First-principles data

crystal	space group	system	functional	remark	result
rhombohedral lanthanum aluminate	R-3c	Mg–N complex (Mg_Al–N_O), charge-state-specific ground-state geometry	HSE06 hybrid DFT	rough, as the host's stress is far from linear; not checked against measurements	change in charged-state formation energy at E_F = VBM, q = +4, hydrostatic ΔV/V = -1.5% 403 meV; change in charged-state formation energy at E_F = VBM, q = +4, hydrostatic ΔV/V = +1.5% -410 meV; strain-induced shift in formation energy under +2% in-plane biaxial strain on (001), q = +4, E_F = E_VBM -404 meV; formation energy at -1% strain under [100] uniaxial stress relative to the unstrained crystal, charge state +4, energetically most favourable orientation, Fermi level at the valence band maximum 235 meV; formation energy at +1% strain under [100] uniaxial stress relative to the unstrained crystal, charge state +4, energetically most favourable orientation, Fermi level at the valence band maximum -20 meV
rutile GeO2	P42/mnm	Sb on Ge's site next to a vacancy of Ge, in its lowest form at each charge	HSE06 hybrid DFT	the supercell may bias an open shell's anisotropy; not checked against measurements	change in charged-state formation energy at E_F = VBM, q = -2, hydrostatic ΔV/V = -1.5% 281 meV; change in charged-state formation energy at E_F = VBM, q = -2, hydrostatic ΔV/V = +1.5% -286 meV; strain-induced shift in formation energy under -2% in-plane biaxial strain on (001), q = -2, E_F = E_VBM 676 meV; strain-induced shift in formation energy under +2% in-plane biaxial strain on (001), q = -2, E_F = E_VBM -646 meV; formation energy at -1% strain under [100] uniaxial stress relative to the unstrained crystal, charge state -2, energetically most favourable orientation, Fermi level at the valence band maximum 89 meV; formation energy at +1% strain under [100] uniaxial stress relative to the unstrained crystal, charge state -2, energetically most favourable orientation, Fermi level at the valence band maximum -94 meV